{"compound": "hexagonal MgBi intermetallic", "space_group": "#187", "system": "-2% biaxial strain in the (0001) plane", "method": "DFT (PBEsol)", "remark": "without LO-TO splitting", "highest zone-center phonon frequency [cm-1]": 199}